First-principles data

r2SCAN meta-GGA run on Sr2ZnGeN in P21/m, (010) surface, 3.8 Å film finished: conduction band minimum below the vacuum level = 1.7 eV
DFT (PBEsol) run on orthorhombic BaIrP in Cmce, (001) surface plane, 7.7 Å thick layer finished: conduction band minimum below the vacuum level = 3.9 eV
HISS run on InNbO3, sheet finished: conduction band minimum below the vacuum level = 2.8 eV
r2SCAN+rVV10 run on monoclinic Br₆Mg₂Ni in C2/m, isolated sheet, 1L nanosheet finished: conduction band minimum below the vacuum level = 4.9 eV
HSE12s+SOC run on La3ScO6 in Amm2, (010) surface, 18.7 Å film finished: conduction band minimum below the vacuum level = 1.6 eV
r2SCAN meta-GGA run on monoclinic Ag₂Br₄Pb in C2/m, (110) surface plane, 4.2 Å thick layer finished: conduction band minimum below the vacuum level = 4.6 eV
HSE12 run on monoclinic Ba₄Br₅Sb in C2/m, (110) surface plane, 14.2 Å thick layer finished: conduction band minimum below the vacuum level = 2.0 eV
HSE06 hybrid DFT run on monoclinic CaCoO₅Te in C2/c, (010) surface plane, 9.2 Å thick layer finished: conduction band minimum below the vacuum level = 3.4 eV
HSE06 hybrid DFT run on rhombohedral AcCsTe₂ in R-3m, (11-20) surface plane, 4.8 Å thick layer finished: conduction band minimum below the vacuum level = 2.2 eV
r2SCAN+rVV10 run on trigonal As₂NaPb₂Rb in P3m1, (11-20) surface plane, 10.7 Å thick layer finished: conduction band minimum below the vacuum level = 3.0 eV
DFT (PBEsol) run on Cs2BaSn2S4 in C2/m, (010) surface, 4.1 Å film finished: conduction band minimum below the vacuum level = 2.6 eV
DFT (PBEsol) run on rhombohedral cesium dibromoiodide in R-3m, (11-20) surface plane, 16.1 Å thick layer finished: conduction band minimum below the vacuum level = 4.0 eV